First-principles data

p(2×1)-O/Mo(110) (0.5 ML, threefold hollow), surface Mo atom (bonded to H, O and 10 Mo; 1.2 Å below the adsorbate-free surface's top heavy atom) beside reacted H2S (split into SH (on Mo) and H (on Mo)), 0.89 nm⁻² coverage by RPBE ΔSCF on r²SCAN+rVV10 geometries (remark: other products may be lower) → core-level Mo 3d5/2 binding energy (from the Fermi level, calibrated to one measured line) 228.03 eV, core-level Mo 3d5/2 binding-energy shift (relative to the substrate's own line) 0.13 eV